crystal; case; theory; remark; ionization energy of occupied level 7, counted from the highest, degenerate levels grouped [eV]; ionization energy of occupied level 8, counted from the highest, degenerate levels grouped [eV]; ionization energy of occupied level 9, counted from the highest, degenerate levels grouped [eV]; ionization energy of occupied level 10, counted from the highest, degenerate levels grouped [eV]; ionization energy of occupied level 11, counted from the highest, degenerate levels grouped [eV]; ionization energy of occupied level 12, counted from the highest, degenerate levels grouped [eV]
gaseous TaCl5(PMe3); name: pentachloro(trimethylphosphine)tantalum; G0W0@ωB97X-D3(BJ)//ωB97X-D3(BJ); not checked against measurements; 13.2; 13.6; 14.3; 14.5; 15.1; 15.7